formula & symmetry & case & functional & remark & result \\
\hline
Sb-doped CdTe (F-43m, 4.5×10²⁰ cm⁻³, 3.12% of Te sites substituted) & - & ordered neutral dopants, r2SCAN+rVV10 lattice parameters of the pristine host, spin-orbit coupling neglected & TASK on r2SCAN geometries & the same calculation in HSE06 missed its lab check & calculated band gap change of the undoped host at the same hole concentration in a jellium background 0.016 eV; shift of the absorption edge to higher energy in the dopant-free host with the same number of holes in jellium 0.257 eV; m*$_{opt}$ (undoped host + jellium, same hole concentration) 0.622 mₑ; unscreened plasma frequency ħω_p (undoped host, same hole density, compensating jellium) 1.00 eV \\
bare In0.5Ga0.5As(110) & - & surface Ga atom (bonded to 3 As, and to Cl of the adsorbate; 0.4 Å below the adsorbate-free surface's top heavy atom) beside reacted SiH2Cl2 (split into ClH2Si (on As) and Cl (on Ga)), coverage 0.69 per nm² & r2SCAN ΔSCF on r2SCAN+rVV10 geometries & its lab check passed, but had no case like this; the alloy is an ordered stand-in; other products may be lower & Ga 2p3/2 CLS relative to the substrate component 0.11 eV; Ga 2p3/2 initial-state shift vs. the substrate line -0.23 eV; ΔBE_final(Ga 2p3/2) vs. substrate peak 0.34 eV \\
hydroxylated monoclinic HfO2(001), with 7.6 bridging OH per nm², then modified (added HCl: 5.7 per nm²) & - & recoil ejection of H2O from the surface, kick along the outward normal to the group H2O as a whole, which has 1 O-Hf bond to the surface and whose O lies 1.14 Å below the highest atom, 1.06 nm² cell at 0 K, one trajectory after a recoil of 1.915 eV & r2SCAN molecular dynamics & may be off, as the trajectory didn't conserve energy well & Δz(H$_{2}$O, t = 11.8 fs) 0.51 angstrom; Δz(H$_{2}$O, t = 26.8 fs) 1.04 angstrom; Δz(H$_{2}$O, t = 43.3 fs) 1.50 angstrom; Δz(H$_{2}$O, t = 64.3 fs) 2.01 angstrom; Δz(H$_{2}$O, t = 89.8 fs) 2.52 angstrom \\
InAlP2 (P-4m2) with Te on 6.25% of the P sites (1.4×10²¹ cm⁻³) & - & ordered alloy, periodic array of neutral dopants, at the undoped r2SCAN lattice, no spin-orbit coupling & HSE06 on r2SCAN geometries & not checked against measurements & free-electron-to-donor ratio n/N$_{D}$ 1; calculated undoped band-gap energy E$_{g0}$ 2.266 eV \\
B at the Σ3(110) twist GB in bcc W & - & interstitial, 1.17 solute atoms/nm² & r2SCAN + Landauer transport & this method missed its lab check on pure metals' clean boundaries; the functionals differ widely on the added resistance; may not be converged & change in specific resistance relative to the clean grain boundary -0.13 fΩ m²; AR 1.38 fΩ m²; mean reflection coefficient for electrons 52.6 %; ballistic Landauer conductance per unit area 0.3811 ×10¹⁵ S/m² \\
clean c-TaN(100) with a distorted structure & - & C atom (in C12H30N4W; bonded to 3 H and C; one of 6 alike) of reacted W(NtBu)2(NMe2)2 (split into C10H24N3W (on N and Ta) and C2H6N (on Ta)), at a coverage of 0.65/nm² & PBEsol ΔSCF on r2SCAN+rVV10 geometries & its lab check passed, but had no case like this; the thin slab distorts; the surface is metastable, as it has a lower form; the slab is probably too thin, so it may be 0.4 eV off; other products may be lower; the hole is probably overscreened in this small cell & C 1s BE (vs. E$_{F}$, one-point calibration to experiment) 285.33 eV \\
Fe & Im-3m & Cl trapped at a vacancy, ferromagnetic, vacancies in equilibrium, under 1 bar of Cl2, if no compound forms & PBEsol on rescaled RPBE geometries & not checked against measurements & common logarithm of the equilibrium Cl-to-host atom ratio in solid solution at 100 °C -34.3; common logarithm of the equilibrium Cl-to-host atom ratio in solid solution at 400 °C -20.1; common logarithm of the equilibrium Cl-to-host atom ratio in solid solution at 800 °C -13.5 \\
hydroxylated α-Al$_{2}$O$_{3}$(0001) (15.3 bridging OH nm⁻²) & - & reaction O-H* + B(OiPr)3 → O-B(OiPr)2* + iPrOH (first ligand exchange), 1.37 nm² surface cell & HSE06-D3(BJ)//r2SCAN+rVV10 & - & calculated initial band gap E$_{g}$ of the thin slab with its surface states 5.65 eV; energy of the slab's highest occupied state with respect to vacuum prior to reaction -6.32 eV; slab LUMO energy relative to vacuum before the reaction step -0.67 eV; calculated HOMO–LUMO gap of the thin slab after reaction (including surface states, any gaseous by-product removed) 5.43 eV; highest occupied orbital energy E$_{HOMO}$ of the reacted slab (vacuum level at zero, any gaseous product desorbed) -6.06 eV; slab ε$_{LUMO}$ referenced to the vacuum level (after the step, any evolved gas removed) -0.63 eV \\
am-Ga$_{2}$O$_{3}$ & - & O atom (bonded to 2 Ga; to 3 Ga without the defect; 1.52 Å from the defect) at interstitial H (charge +1; as a hydroxyl; nearest metals Ga at 2.3 Å, Ga at 2.3 Å, Ga at 2.5 Å, Ga at 2.5 Å and Ga at 3.1 Å) & LAK on r2SCAN geometries & such values missed their lab check; a learned potential made the glass & ¹⁷O C_Q -5.14 MHz \\
gaseous TiCl3(hmds) & - & name: (bis(trimethylsilyl)amido)trichlorotitanium & ωB97M-V without VV10//ωB97X-D3(BJ) & not checked against measurements & mean static electronic polarisability 30.5 Å^3 \\
N at the Au Σ11 (113) symmetric tilt GB with [1$\bar{1}$0] tilt axis (fcc) & - & solute coverage of one atom per 0.71 nm² & r²SCAN & only its sign was checked against measurements & effect of solute on work of separation, per solute atom, Rice-Wang (positive = cohesion-enhancing, negative = embrittling), without solute rearrangement to other surface sites -0.48 eV; segregation-induced change in ideal work of fracture per unit area, solute staying at its as-cleaved site -0.11 J/m2 \\
single Ti adatom at a close-packed step of fcc Co(100) & - & - & transition-state theory on r2SCAN+rVV10 with RPBE's prefactor & this method missed its lab check on barriers & step-edge diffusion hop rate per path along the lower side of the step at 25 °C 2.4e+10 s⁻¹; step-edge diffusion hop rate per path along the lower side of the step at 100 °C 6e+10 s⁻¹ \\
CH$_{3}$NH$_{2}$* → CH$_{2}$NH$_{2}$* + H* on θ-CuAl$_{2}$(101) (Al/Cu-terminated) & - & - & RPBE//rev-vdW-DF2 & not checked against measurements & energy of reaction with all species adsorbed separately 0.54 eV \\
a-In-Zn-O (cation ratio In:Zn = 1:5) & - & Zn atom (bonded to 4 O; 2.87 Å from the defect) at interstitial H (charge -1; as H on metal; nearest metals Zn at 1.6 Å, Zn at 1.7 Å, Zn at 2.9 Å, Zn at 3.2 Å and Zn at 3.2 Å) & LAK on r2SCAN geometries & such values missed their lab check; a learned potential made the glass; usually not the lowest form at this charge; includes a lasting rearrangement of the glass & ⁶⁷Zn quadrupolar coupling constant C_Q 8.6 MHz \\
dissociation of adsorbed SiH$_{2}$Cl$_{2}$ into SiH$_{2}$Cl* and Cl* on the Ru/Si-terminated (110) surface of CsCl-type RuSi at a Cl precoverage of 7.2 nm⁻² & - & 0.97 nm² surface supercell & harmonic transition-state theory on optB88-vdW//rev-vdW-DF2 & the same calculation in rev-vdW-DF2 missed its lab check on clean surfaces' barriers; the saddle has no imaginary mode on a rigid slab; the surface itself rearranges; the layer rearranges into a higher form than its reference, and a lower one may exist; the saddle is mainly another motion than the bond's breaking & log10 of the reverse rate coefficient in s⁻¹ per surface site at 300 °C, for unit coverages of the reacting species 7.3; log10(reaction probability per collision from the gas) at 300 °C, site blocking by the layer ignored -6.7 \\
gallium(III) nitride (GaN) & - & phosphorus–phosphorus defect pair ($\mathrm{P_{N}}$–$\mathrm{P_{N}}$), charge 0, Cs symmetry, local vibrational mode: the highest of 4, mainly a stretch of Ga-P, in a phonon gap & r²SCAN & - & kinetic energy distribution (KED) fraction for the P atom in the defect 0.56; mode KE fraction on one nearby P 0.20; greater of the fractional contributions to the mode kinetic energy from the 2 Ga neighbours 2.19 Å away from the P of the defect 0.12; kinetic energy fraction of the mode localized on the smaller contributor of the 2 Ga neighbors at 2.19 Å from the defect P 0.03; mode KE fraction on one nearby Ga 0.03; fraction of the mode's kinetic energy on a Ga atom 2.20 Å from the defect's P atom 0.02 \\